Simulation summary

| Crystal | Case | Theory | Remark | Average ICOHP of the I-Ge bonds for added I coordinated to 1 Ge [eV] | ⟨ICOBI⟩(I–Ge), added I, CN_Ge = 1 |
|---|---|---|---|---|---|
| initially unpassivated, dimerized germanium (100) in the buckled p(2×2) structure, after adsorbing 1.6 iodine atoms per nm² | cell area 1.28 nm² | r2SCAN+rVV10 | from a provisional projection | -4.96 | 0.93 |